Q: What does DFT-LDA give for YTi2Ru3 [P4/mmm]?
A: The formation energy is -0.56 eV per atom.

Task: estimate the r2SCAN meta-GGA result for Cs₂KAlCl₆ [Fm3̄m].
Answer: formation energy -2.13 eV per atom

Task: estimate the r2SCAN meta-GGA result for GdAuF₆ [R3̄] (remark: doubtful: it relaxed to a cell whose proportions differ from the given one's by over 8%).
Answer: formation energy -2.60 eV per atom

Task: estimate the HSE06 hybrid DFT result for C15 TaV₂ [Fd3̄m] (remark: doubtful: it includes the strain energy of another functional's geometry).
Answer: formation energy -0.17 eV per atom

Task: estimate the r2SCAN+D3(BJ) result for Ti₄Ta₄SeS₃ [I4mm].
Answer: formation energy -1.04 eV per atom

Q: What does AM05 give for Zn₄TeSe₃ [Pm3̄m]?
A: The formation energy is -0.30 eV per atom.

Task: estimate the HSE06 hybrid DFT result for CaMnRhP₂ [I4̄m2].
Answer: formation energy -0.64 eV per atom

Q: What does PET-OMAD-S (machine-learned potential) give for B₂Al₃N₃P₂ [R3m]?
A: The formation energy is -0.57 eV per atom.

Task: estimate the SG4 result for CuAgB₂S₂Se₂ [C2] (remark: doubtful: it includes the strain energy of another functional's geometry).
Answer: formation energy -0.17 eV per atom

Task: estimate the OFR2 result for Na₂O [P4₂/mnm].
Answer: formation energy -1.18 eV per atom
In experiments on Na2O (Fm-3m), the formation enthalpy is -414.22 kJ/mol (298.15 K).

Task: estimate the LAK result for LaYSnSe [R3m] (remark: doubtful: it includes the strain energy of another functional's geometry).
Answer: formation energy -1.36 eV per atom

Q: What does MS1 give for BaZrS3 [R-3c]?
A: The formation energy is -1.98 eV per atom.

Task: estimate the r2SCAN meta-GGA result for CuRh2Pt [I4/mmm].
Answer: formation energy -0.02 eV per atom

Task: estimate the r2SCAN+SOC result for ScRu₃B₂ [P6/mmm].
Answer: formation energy -0.48 eV per atom

Task: estimate the WC result for TaVAl [Imma] (remark: doubtful: it includes the strain energy of another functional's geometry).
Answer: formation energy -0.19 eV per atom

Task: estimate the DFT-LDA result for Zr₂NiSb [Amm2].
Answer: formation energy -0.59 eV per atom

Q: What does HSE06 hybrid DFT give for SrMgLaIn [P4mm]?
A: The formation energy is -0.33 eV per atom.

Q: What does DFT (PBEsol) give for MgZr3N4 [I4/mmm]?
A: The formation energy is -1.74 eV per atom.

Q: What does MS-B86bl give for MgHfSb [P4/nmm]?
A: The formation energy is -0.46 eV per atom.

Q: What does HSE06 hybrid DFT give for Mg₄STeSe₂ [Amm2]?
A: The formation energy is -1.32 eV per atom.

Task: estimate the DFT (PBEsol) result for ZrTiN [Cmmm].
Answer: formation energy -1.40 eV per atom

Task: estimate the r2SCAN meta-GGA result for Cd2Ge2P3Sb [C2].
Answer: formation energy -0.10 eV per atom

Task: estimate the DFT (PBEsol) result for Pt₃Ag [P4/mmm].
Answer: formation energy 0.03 eV per atom

Task: estimate the PET-OMat-S (machine-learned potential) result for LaAu₂Cu₂ [I4/mmm].
Answer: formation energy -0.39 eV per atom